## hydrolysis of the Si–O bond in the SiO$_{2}$ cluster model Si(OH)F$_{2}$-OSiH$_{3}$ by H2O in aqueous solution, 3 additional explicit water molecules, pure water, associative mechanism
ωB97M-V/SMD//B3LYP-D4 results
remark: this method missed its lab check
Gibbs energy of the reactant complex relative to the separated reactants (25 °C): 13.1 kJ/mol
Gibbs energy of the first transition state relative to the separated reactants (Si-O forms, 25 °C): 24.4 kJ/mol
Gibbs energy of the first intermediate relative to the separated reactants (adduct, 25 °C): 16.7 kJ/mol
Gibbs energy of the second intermediate relative to the separated reactants (adduct, 25 °C): 30.8 kJ/mol
Gibbs energy of the third transition state relative to the separated reactants (H transfer, 25 °C): 38.6 kJ/mol
Gibbs energy of the third intermediate relative to the separated reactants (adduct, 25 °C): 38.1 kJ/mol

## breaking of the Si-O bond in a cluster model of SiO$_{2}$, Si(OSiH$_{3}$)(OH)F-OSiH$_{3}$, on reaction with F⁻ in the aqueous phase, 3 extra explicit H2O, [etchant] = 1 M, associative pathway
ωB97M-V/C-PCM//B3LYP-D4 results
remark: this method missed its lab check
Gibbs energy of the reactant complex relative to the separated reactants (25 °C): 16.5 kJ/mol
Gibbs energy of the first transition state relative to the separated reactants (Si-F forms, 25 °C): 24.7 kJ/mol
Gibbs energy of the intermediate relative to the separated reactants (adduct, 25 °C): -4.4 kJ/mol
Gibbs energy of the second transition state relative to the separated reactants (Si-O breaks, 25 °C): 61.9 kJ/mol
Gibbs energy of the product complex relative to the separated reactants (25 °C): 12.1 kJ/mol

## the aqueous cleavage of the Si-N bond of Si(NH2)3-N(SiH3)2 (a cluster model of silicon nitride) by water (helped by H3PO4), 3 further explicit waters, etchant at 1 mol/L, associative path
PBE0-D3(BJ)/SMD//B3LYP-D4 results
remark: this method missed its lab check
Gibbs energy of the reactant complex relative to the separated reactants (25 °C): -13.2 kJ/mol
Gibbs energy of the first transition state relative to the separated reactants (Si-O forms, 25 °C): 7.9 kJ/mol
Gibbs energy of the first intermediate relative to the separated reactants (adduct, 25 °C): -14.2 kJ/mol
Gibbs energy of the second transition state relative to the separated reactants (2 H transfers, 25 °C): -13.5 kJ/mol
Gibbs energy of the second intermediate relative to the separated reactants (adduct, 25 °C): -67.2 kJ/mol
Gibbs energy of the third intermediate relative to the separated reactants (adduct, 25 °C): -49.2 kJ/mol

## OH⁻ attack on the germanium model cluster Ge(GeH$_{3}$)(OH)$_{2}$-H in water with cleavage of the Ge–H bond, 3 extra explicit H2O, [etchant] = 1 M, associative pathway
ωB97M-V/SMD//B3LYP-D4 results
remark: this method missed its lab check
Gibbs energy of the reactant complex relative to the separated reactants (25 °C): 16.5 kJ/mol
Gibbs energy of the first transition state relative to the separated reactants (Ge-O forms, 25 °C): 36.9 kJ/mol
Gibbs energy of the first intermediate relative to the separated reactants (adduct, 25 °C): 20.3 kJ/mol
Gibbs energy of the second transition state relative to the separated reactants (Ge-H breaks, 25 °C): 95.0 kJ/mol
Gibbs energy of the second intermediate relative to the separated reactants (with the bond broken and a new group on the center, 25 °C): 82.1 kJ/mol
Gibbs energy of the third transition state relative to the separated reactants (2 H transfers, 25 °C): 93.1 kJ/mol